DFT results

beta-Si₃N₄, Al(Si)-V(N) associate, charge +1, spin 1/2, on the N site with 3 Si at a mean 1.73 Å, about Cs symmetry, nucleus: N with 3 Si at 1.69 to 1.76 Å, 1.69 Å from the atom with the most spin, mean of 2 alike, the lower in isotropic coupling's size of 2 such / r²SCAN on HSE06 geometries (remark: this charge is never the stable one) / quadrupolar coupling constant CQ for nitrogen-14 -2.20 MHz / N↑ − N↓ in the atom's Voronoi cell 0.026 electrons
AlN, V(Al)-V(N) associate, charge -1, spin 1/2, about Cs symmetry, nucleus: N with 4 Al at 1.85 to 1.91 Å, 1.85 Å from the atom with the most spin, mean of 2 alike, the higher in isotropic coupling's size of 2 such / r²SCAN on HSE06 geometries / quadrupolar coupling constant CQ for nitrogen-14 0.34 MHz / N↑ − N↓ in the atom's Voronoi cell 0.036 electrons
GaN, V(Ga)-V(N) associate, charge +1, spin 1/2, about C1 symmetry, nucleus: N with 4 Ga at 1.94 to 1.96 Å, 2.98 Å from the atom with the most spin / r²SCAN on HSE06 geometries / quadrupolar coupling constant CQ for nitrogen-14 0.06 MHz / N↑ − N↓ in the atom's Voronoi cell 0.037 electrons
Si2N2O in Cmc21, B on Si's site next to a vacancy of O, charge 0, spin 1/2, about C1 symmetry, nucleus: N with 3 Si at 1.72 to 1.73 Å, 1.73 Å from the atom with the most spin / r²SCAN on HSE06 geometries / quadrupolar coupling constant CQ for nitrogen-14 -2.01 MHz / N↑ − N↓ in the atom's Voronoi cell 0.069 electrons